First-principles data

| Formula | Symmetry | System | Functional | Remark | Result |
|---|---|---|---|---|---|
| decomposition of Al(C2H5)3* to Al(C2H5)2* + C2H5* on Cl-covered Al/Ir-terminated IrAl(110) at 6.8 Cl/nm² | - | slab cell with a surface area of 1.02 nm² | RPBE//rev-vdW-DF2 | an adsorbed state may be short-lived; it may split as it lands; the saddle is mainly another motion than the bond's breaking; the reactant is unbound in this method, so this means little | reaction barrier measured from the adsorbed reactant 0.26 eV |
| amorphous indium gallium zinc oxide with an atomic ratio of In:Ga:Zn = 3:2:1 | - | In atom (bonded to 6 O; 3.66 Å from the defect) at interstitial H (charge +1; as a hydroxyl; nearest metals Ga at 2.4 Å, In at 2.6 Å, Ga at 2.7 Å, Ga at 2.7 Å and In at 3.2 Å) | HSE06 on r2SCAN geometries | such values missed their lab check, which had only other elements; a learned potential made the glass | indium-115 quadrupolar coupling C_Q -175 MHz |
| perovskite-type SrHfO3 with 2 Er on the Hf sublattice and 1 vacancy on the O sublattice per 8 formula units | - | unstressed, most stable arrangement identified, Pm space group, pseudo-cubic notation with a ≤ b ≤ c | DFT (PBEsol) | not checked against measurements; includes local shifts around the defects | average polar shift of Hf in the a direction 0.000 angstrom; mean Hf polar displacement along the b axis 0.024 angstrom; average polar displacement of Hf along c 0.029 angstrom; ionic dipole moment per unit volume from formal charges 3.3 μC cm⁻² |
| reaction Ni(CH2CHCH2)(Cp)* → Ni(CH2CHCH2)* + (Cp)* on Ni/Si-terminated NiSi(111) precovered with 7.8 Ni per nm² | - | slab cell with a surface area of 1.16 nm² | harmonic transition-state theory on RPBE//rev-vdW-DF2 | an adsorbed state may be short-lived; only an estimate, as no saddle converged; may be too fast, as any rise to the separated fragments isn't counted | log10 kf(200 °C) in s⁻¹ 12.7; log10 kf(300 °C) in s⁻¹ 12.8; log10 kf(400 °C) in s⁻¹ 12.8 |
| interstitial H close to the interface of HfO2 on the In-terminated (001) surface of InAs | - | 4.7 Å into the amorphous HfO2 from interface 2, the lower cation-terminated (001) face of InAs against HfO2, bonded to 1 O at charge +1, bonded to 2 Hf at charge -1 | hybrid DFT (HSE06) | one site in one model; one charge is only metastable; this method missed its lab check; includes rebonding | configuration coordinate displacement ΔQ for the +1/-1 transition 14.6 amu^½ Å |
| interstitial N at the coincidence interface of C54 TiSi2(001) with N-terminated wurtzite AlN(000-1) | - | one solute atom per 0.79 nm², matched at 4:9 surface cells, rotated by 0.1°, AlN strained by 2.5% and 1.9%, with a the shortest axis and c the longest | DFT (r2SCAN) | this method missed its lab check; an idealized interface, with no sites tried inside the AlN; on the faces it's nearly two separate defects; the fracture surfaces are metastable; may depend strongly on the coverage; the conductor would break within itself first; includes a transfer of charge that parted faces wouldn't have | Rice-Wang change in work of separation per solute atom, solute on the AlN fracture surface (negative if embrittling) 1.21 eV; change in work of separation per unit area, solute on the AlN fracture surface 0.25 J/m^2 |
| sixfold-coordinated site on GaF3(01-12) | - | reaction Ga(HCOO)* + F* + HCOOH(g) → Ga(HCOO)2* + HF(g) at a top Ga atom (originally bonded to 6 F), 2.01 nm² slab cell | ωB97M-V//r2SCAN+rVV10 | not checked against measurements; a state may be metastable | reaction energy of the ligand's uptake -0.45 eV |
| alpha-Al2O3 | R-3c | Mo on Al's site, net spin 3 μB at charge 0 and 2 μB at charge -1 | HISS | this method missed its lab check | transition level ε(0/−) measured from the VBM 7.35 eV; transition level ε(0/−) measured down from the CBM 2.10 eV |
| GeSe2 in the amorphous state | - | one CO molecule, bottleneck of one cell, d(center–nearest atom) = 2.36 Å in the unperturbed host, guest–host d_min = 3.06 Å for O···Se | PBE0-D3(BJ) on r2SCAN+rVV10 geometries | not checked against measurements; a learned potential made the glass; one of the path's saddles is unconfirmed, so the barrier may be too low | ETS − E_gas for permeation (TS: highest point of the easiest path through the glass, gas: free-gas reference state) 0.49 eV; percolation barrier for diffusion through the glass, measured from the deepest site 0.83 eV |
| the aqueous cleavage of the Ge-Si bond of GeH(OH)2-SiH3 (a cluster model of SiGe) by NH2O⁻ | - | 3 further explicit waters, etchant at 1 mol/L, associative path | ωB97M-V/C-PCM//B3LYP-D4 | this method missed its lab check; ωB97M-V's barriers for Ge and SiGe are far above those from measured etch rates | Gibbs free energy barrier at 25 °C (largest rise from the reactants or any preceding minimum) 80.3 kJ/mol; log10 of the per-bond transition state theory rate in s⁻¹ at 25 °C in 1 M etchant -1.3 |
| bixbyite indium oxide | - | Ga at the In position paired with a F interstitial, global-minimum configuration found for each charge state | hybrid DFT (HSE06) | the supercell may bias an open shell's anisotropy; not checked against measurements | hydrostatic strain-induced shift in formation energy for charge state q = 0 at ΔV/V = -1.5% -5 meV; hydrostatic strain-induced shift in formation energy for charge state q = 0 at ΔV/V = +1.5% 2 meV; E_f(ε) − E_f(0) for charge state q = 0, biaxial strain ε = -2% in the (001) plane, most favorable orientation -31 meV; E_f(ε) − E_f(0) for charge state q = 0, biaxial strain ε = +2% in the (001) plane, most favorable orientation -32 meV; E_form(ε = -1%) − E_form(ε = 0), uniaxial σ ∥ [110], q = 0, lowest-energy orientation -41 meV; E_form(ε = +1%) − E_form(ε = 0), uniaxial σ ∥ [110], q = 0, lowest-energy orientation -55 meV |
| protonolysis reaction ReCl5(g) + N2H4(g) → Re(NH2NH)Cl4(g) + HCl(g) | - | - | transition-state theory with Eckart tunneling on CCSD(T)//ωB97X-D3(BJ) | the same calculation in ωB97M-V missed its lab check on rates; overstated, as the saddle lies below the reactants; strong spin-orbit coupling is left out; its basis overbinds saddles with such heavy atoms, so the barrier is probably too low | decadic logarithm of the reaction rate constant in cm³ per molecule per second at 100 °C in the high-pressure limit -9.4; decadic logarithm of the reaction rate constant in cm³ per molecule per second at 200 °C in the high-pressure limit -9.5; decadic logarithm of the reaction rate constant in cm³ per molecule per second at 300 °C in the high-pressure limit -9.9; decadic logarithm of the reaction rate constant in cm³ per molecule per second at 400 °C in the high-pressure limit -10.5 |